According to transition-state theory on optB88-vdW//r2SCAN+rVV10, the reaction O-H* + Hf(MeCp)2Me2 → O-Hf(MeCp)2Me* + CH4 (Hf(MeCp)2Me2 = dimethylbis(methylcyclopentadienyl)hafnium) on amorphous SiO2 with a methylated surface, used as a model of SiOCH, having 2.8 Si-CH3 and 1.4 OH per square nanometer (1.45 nm² surface unit cell, gas-phase pressure of 10 Pa) (remark: r2SCAN+rVV10 missed its lab check on sticking probabilities; one patch of a glass that a learned potential made; the slab may have a lower form) has a log10 of the net rate per site in s⁻¹, ignoring competing reactions (150 °C) of 3.9, a log10 of the net rate per site in s⁻¹, ignoring competing reactions (250 °C) of 2.9, a log10 of the net rate per site in s⁻¹, ignoring competing reactions (350 °C) of 2.0 and a log10 of the net rate per site in s⁻¹, ignoring competing reactions (450 °C) of 1.4. At the transition-state theory on ωB97M-V//r2SCAN+rVV10 level, the reaction SiMe2(NMe2)2 → SiMe2(NMe2)* + NMe2* (SiMe2(NMe2)2 = bis(dimethylamino)dimethylsilane) on hydroxylated m-ZrO2(-111) surface (4.5 bridging OH/nm²) (1.33 nm² surface unit cell, gas-phase pressure of 10 Pa) (remark: r2SCAN+rVV10 missed its lab check on sticking probabilities; a lower path may exist; includes a rearrangement of the surface; the product can fall back, so it assumes a further step that takes 1 s; with estimated vibrations) shows a log10 of the net rate per site in s⁻¹, ignoring competing reactions (150 °C) of -7.8, a log10 of the net rate per site in s⁻¹, ignoring competing reactions (250 °C) of -5.2, a log10 of the net rate per site in s⁻¹, ignoring competing reactions (350 °C) of -6.4 and a log10 of the net rate per site in s⁻¹, ignoring competing reactions (450 °C) of -7.7. At the transition-state theory on ωB97M-V//r2SCAN+rVV10 level, the reaction O-H* + BuCHCH2 → O-(BuCHCH2·H)* (BuCHCH2 = 1-hexene) on a-Al2O3 (7.2 OH/nm²) (1.11 nm² surface unit cell, gas-phase pressure of 10 Pa) (remark: r2SCAN+rVV10 missed its lab check on sticking probabilities; one patch of a glass that a learned potential made; the product can fall back, so it assumes a further step that takes 1 s; the slab has a lower form) shows a log10 of the net rate per site in s⁻¹, ignoring competing reactions (150 °C) of -14.2, a log10 of the net rate per site in s⁻¹, ignoring competing reactions (250 °C) of -11.9, a log10 of the net rate per site in s⁻¹, ignoring competing reactions (350 °C) of -10.4 and a log10 of the net rate per site in s⁻¹, ignoring competing reactions (450 °C) of -9.5. According to transition-state theory on ωB97M-V//r2SCAN+rVV10, the reaction O-H* + Ru(EtCp)(dmpd) → O-Ru(dmpd)* + EtCpH (Ru(EtCp)(dmpd) = (2,4-dimethylpentadienyl)(ethylcyclopentadienyl)ruthenium) on β-Si3N4(0001) with 6.0 OH and 6.0 NH per nm² (1.50 nm² cell, gas at 10 Pa) (remark: r2SCAN+rVV10 missed its lab check on sticking probabilities; the slab has a lower form; with estimated vibrations) has a log10 of the net rate per site in s⁻¹, ignoring competing reactions (150 °C) of -19.2, a log10 of the net rate per site in s⁻¹, ignoring competing reactions (250 °C) of -15.5, a log10 of the net rate per site in s⁻¹, ignoring competing reactions (350 °C) of -13.0 and a log10 of the net rate per site in s⁻¹, ignoring competing reactions (450 °C) of -11.2. At the transition-state theory on rev-vdW-DF2//r2SCAN+rVV10 level, the reaction HfCp2Cl2 → Hf(C5H5)2Cl* + Cl* (HfCp2Cl2 = dichlorobis(cyclopentadienyl)hafnium) at a full inhibitor layer of aniline (bound by aniline → C6H6N* + ½ H2; 2.0 per nm²), less one molecule per cell, on bare W(110) (1.48 nm² cell, gas at 10 Pa) (remark: not checked against measurements; the product can fall back, so it assumes a further step that takes 1 s; with estimated vibrations) shows a log10 of the net rate per site in s⁻¹, ignoring competing reactions (150 °C) of 3.3, a log10 of the net rate per site in s⁻¹, ignoring competing reactions (250 °C) of 1.7 and a log10 of the net rate per site in s⁻¹, ignoring competing reactions (350 °C) of -0.9. According to transition-state theory on r2SCAN+rVV10, the reaction [C5H14NSi]* + HfCl4 → Cl* + [C5H14NSi]HfCl3* at a full inhibitor layer of (dimethylamino)trimethylsilane (bound by SiMe3(NMe2) → SiC5H14N* + ½ H2; 2.0 per nm²) on bare molybdenum(110) (1.54 nm² surface unit cell, gas-phase pressure of 10 Pa) (remark: not checked against measurements; the product can fall back, so it assumes a further step that takes 1 s; with estimated vibrations) has a log10 of the net rate per site in s⁻¹, ignoring competing reactions (150 °C) of -14.0, a log10 of the net rate per site in s⁻¹, ignoring competing reactions (250 °C) of -13.9 and a log10 of the net rate per site in s⁻¹, ignoring competing reactions (350 °C) of -13.7. According to transition-state theory on r2SCAN+rVV10, the reaction [C4H7O2]* + Ru(EtCp)2 → EtCp* + [C4H7O2]Ru(EtCp)* (Ru(EtCp)2 = bis(ethylcyclopentadienyl)ruthenium) at a full inhibitor layer of butanoic acid (bound by nPrCOOH → C4H7O2* + ½ H2; 6.3 per nm²) on bare Ru(0001) (1.57 nm² cell, gas at 10 Pa) (remark: not checked against measurements; a structure isn't fully relaxed; a surface atom is drawn up, over an unknown barrier; from a constrained structure, not a true saddle; the final products' energy is unknown; with estimated vibrations) has a log10 of the net rate per site in s⁻¹, ignoring competing reactions (150 °C) of -129.0, a log10 of the net rate per site in s⁻¹, ignoring competing reactions (250 °C) of -104.7 and a log10 of the net rate per site in s⁻¹, ignoring competing reactions (350 °C) of -88.1. At the transition-state theory on optB88-vdW//r2SCAN+rVV10 level, the reaction Mo(MeCp)(CO)2(NO) → Mo(MeCp)(CO)(NO)* + CO* (Mo(MeCp)(CO)2(NO) = dicarbonyl(methylcyclopentadienyl)(nitrosyl)molybdenum) on bare copper(111) (0.88 nm² surface unit cell, gas-phase pressure of 10 Pa) (remark: r2SCAN+rVV10 missed its lab check on sticking probabilities; a lower path may exist; the product can fall back, so it assumes a further step that takes 1 s; the saddle may be that of another motion; with estimated vibrations) shows a log10 of the net rate per site in s⁻¹, ignoring competing reactions (150 °C) of 1.0, a log10 of the net rate per site in s⁻¹, ignoring competing reactions (250 °C) of -2.0, a log10 of the net rate per site in s⁻¹, ignoring competing reactions (350 °C) of -4.0 and a log10 of the net rate per site in s⁻¹, ignoring competing reactions (450 °C) of -5.4. According to transition-state theory on optB88-vdW//r2SCAN+rVV10, the reaction Ge2H6 → GeH2(GeH3)* + H* (opening one of the surface's Si-Ge bonds) on H-terminated Si0.5Ge0.5(100)-(2×1) (one H per dimer atom) (1.22 nm² surface unit cell, gas-phase pressure of 10 Pa) (remark: r2SCAN+rVV10 missed its lab check on sticking probabilities; one random arrangement of the alloy; with estimated vibrations) has a log10 of the net rate per site in s⁻¹, ignoring competing reactions (150 °C) of -15.8, a log10 of the net rate per site in s⁻¹, ignoring competing reactions (250 °C) of -12.6, a log10 of the net rate per site in s⁻¹, ignoring competing reactions (350 °C) of -10.4 and a log10 of the net rate per site in s⁻¹, ignoring competing reactions (450 °C) of -8.8. According to transition-state theory on HSE06-D3(BJ)//r2SCAN+rVV10, the reaction [C6H5N]H* + Hf(NMe2)4 → [C6H5N]Hf(NMe2)3* + HNMe2 (Hf(NMe2)4 = tetrakis(dimethylamido)hafnium) at a full inhibitor layer of aniline (bound by aniline + OH* → C6H6N* + H2O; 2.7 per nm²) on a-TiO2 (4.1 OH/nm²) (1.46 nm² surface unit cell, gas-phase pressure of 10 Pa) (remark: not checked against measurements; one patch of a glass that a learned potential made; with estimated vibrations) has a log10 of the net rate per site in s⁻¹, ignoring competing reactions (150 °C) of -8.2, a log10 of the net rate per site in s⁻¹, ignoring competing reactions (250 °C) of -4.1 and a log10 of the net rate per site in s⁻¹, ignoring competing reactions (350 °C) of -3.2. According to transition-state theory on ωB97M-V//r2SCAN+rVV10, the reaction Ru(tmm)(CO)3 → RuC7H6O3* (in which the surface's Si-N bond parts; Ru(tmm)(CO)3 = tricarbonyl(trimethylenemethane)ruthenium) on amorphous Si2N2O with surface coverages of 1.7 nm⁻² for NH2, 3.4 nm⁻² for OH and 3.4 nm⁻² for NH (1.18 nm² surface unit cell, gas-phase pressure of 10 Pa) (remark: r2SCAN+rVV10 missed its lab check on sticking probabilities; its edge-sharing tetrahedra may be unusually reactive; one patch of a glass that a learned potential made; the slab has a lower form; with estimated vibrations) has a log10 of the net rate per site in s⁻¹, ignoring competing reactions (150 °C) of -20.8, a log10 of the net rate per site in s⁻¹, ignoring competing reactions (250 °C) of -17.0, a log10 of the net rate per site in s⁻¹, ignoring competing reactions (350 °C) of -14.3 and a log10 of the net rate per site in s⁻¹, ignoring competing reactions (450 °C) of -12.4. According to transition-state theory on r2SCAN+rVV10, the reaction [CH3O]* + Ru(dmbd)(CO)3 → [CH3O]Ru(dmbd)(CO)2* + CO (Ru(dmbd)(CO)3 = tricarbonyl(2,3-dimethylbutadiene)ruthenium) at a full inhibitor layer of trimethoxy(propyl)silane (bound by Si(nPr)(OMe)3 → SiC5H13O2* + CH3O*; 1.7 per nm²) on TiN(100) (clean surface) (1.78 nm² surface unit cell, gas-phase pressure of 10 Pa) (remark: not checked against measurements; its electronic state is in doubt; with estimated vibrations) has a log10 of the net rate per site in s⁻¹, ignoring competing reactions (150 °C) of -24.7, a log10 of the net rate per site in s⁻¹, ignoring competing reactions (250 °C) of -20.5 and a log10 of the net rate per site in s⁻¹, ignoring competing reactions (350 °C) of -17.6. At the transition-state theory on r2SCAN+rVV10 level, the reaction [C4H10O3P]H* + Hf(NEtMe)4 → [C4H10O3P]Hf(NEtMe)3* + HNEtMe (Hf(NEtMe)4 = tetrakis(ethylmethylamido)hafnium) at a full inhibitor layer of butylphosphonic acid (bound by BuPO3H2 + OH* → PC4H10O3* + H2O; 3.3 per nm²) on a-HfO2 (6.7 OH/nm²) (1.19 nm² surface unit cell, gas-phase pressure of 10 Pa) (remark: not checked against measurements; from a constrained structure, not a true saddle; one patch of a glass that a learned potential made; with estimated vibrations) shows a log10 of the net rate per site in s⁻¹, ignoring competing reactions (150 °C) of -4.7, a log10 of the net rate per site in s⁻¹, ignoring competing reactions (250 °C) of -5.1 and a log10 of the net rate per site in s⁻¹, ignoring competing reactions (350 °C) of -5.5. At the transition-state theory on optB88-vdW//r2SCAN+rVV10 level, the reaction O-H* + Ru(tmm)(CO)3 → O-Ru(CO)3(tmm·H)* (Ru(tmm)(CO)3 = tricarbonyl(trimethylenemethane)ruthenium) at a full inhibitor layer of (dimethylamino)trimethylsilane (bound by SiMe3(NMe2) + H* → SiC3H9* + C2H7N; 3.4 per nm²) on a-InGaZnO4 (6.9 OH/nm²) (1.16 nm² surface unit cell, gas-phase pressure of 10 Pa) (remark: not checked against measurements; a surface atom is drawn up, over an unknown barrier; from a constrained structure, not a true saddle; one patch of a glass that a learned potential made; the final products' energy is unknown; the slab has a lower form; with estimated vibrations) shows a log10 of the net rate per site in s⁻¹, ignoring competing reactions (150 °C) of -33.2, a log10 of the net rate per site in s⁻¹, ignoring competing reactions (250 °C) of -27.0 and a log10 of the net rate per site in s⁻¹, ignoring competing reactions (350 °C) of -22.8. According to transition-state theory on r2SCAN+rVV10, the reaction Ru(tmm)(CO)3 → Ru(tmm)(CO)2* + CO (Ru(tmm)(CO)3 = tricarbonyl(trimethylenemethane)ruthenium) on a-MoO3 with 4.1 OH/nm² (Mo native oxide model) (1.46 nm² surface unit cell, gas-phase pressure of 10 Pa) (remark: this method missed its lab check on sticking probabilities; a lower path may exist; its electronic state is in doubt; may be too low, as electrons probably enter the slab's coarsely sampled conduction band; one patch of a glass that a learned potential made; with estimated vibrations) has a log10 of the net rate per site in s⁻¹, ignoring competing reactions (150 °C) of -14.4, a log10 of the net rate per site in s⁻¹, ignoring competing reactions (250 °C) of -11.7, a log10 of the net rate per site in s⁻¹, ignoring competing reactions (350 °C) of -9.8 and a log10 of the net rate per site in s⁻¹, ignoring competing reactions (450 °C) of -8.5. According to transition-state theory on rev-vdW-DF2//r2SCAN+rVV10, the reaction HfCl4 → HfCl3* + Cl* at a full inhibitor layer of (dimethylamino)trimethylsilane (bound by SiMe3(NMe2) → SiC3H9* + C2H6N*; 1.3 per nm²) on clean TiSi2(001) with the C54 structure (1.57 nm² surface unit cell, gas-phase pressure of 10 Pa) (remark: not checked against measurements; from a constrained structure, not a true saddle; the inhibitors move aside, over an unknown barrier; the slab has a lower form; the top may be a constrained point on the way into the layer; with estimated vibrations) has a log10 of the net rate per site in s⁻¹, ignoring competing reactions (150 °C) of 2.0, a log10 of the net rate per site in s⁻¹, ignoring competing reactions (250 °C) of 1.5 and a log10 of the net rate per site in s⁻¹, ignoring competing reactions (350 °C) of 1.3. According to transition-state theory on ωB97M-V//r2SCAN+rVV10, the reaction Mo(CO)6 → Mo(CO)5* + CO on Si(100)-(2×1), with one H on each dimer atom (1.18 nm² cell, gas at 10 Pa) (remark: r2SCAN+rVV10 missed its lab check on sticking probabilities) has a log10 of the net rate per site in s⁻¹, ignoring competing reactions (150 °C) of -10.4, a log10 of the net rate per site in s⁻¹, ignoring competing reactions (250 °C) of -8.3, a log10 of the net rate per site in s⁻¹, ignoring competing reactions (350 °C) of -6.8 and a log10 of the net rate per site in s⁻¹, ignoring competing reactions (450 °C) of -5.7. According to transition-state theory on optB88-vdW//r2SCAN+rVV10, the reaction MoCl5 → MoCl4* + Cl* at a full inhibitor layer of ethanol (bound by EtOH → C2H5O* + ½ H2; 4.2 per nm²), less one molecule per cell, on bare Pt(111) (1.67 nm² cell, gas at 10 Pa) (remark: not checked against measurements; from a constrained structure, not a true saddle; the inhibitors move aside, over an unknown barrier; the product can fall back, so it assumes a further step that takes 1 s; with estimated vibrations) has a log10 of the net rate per site in s⁻¹, ignoring competing reactions (250 °C) of -1.2, a log10 of the net rate per site in s⁻¹, ignoring competing reactions (400 °C) of -3.9 and a log10 of the net rate per site in s⁻¹, ignoring competing reactions (550 °C) of -5.6.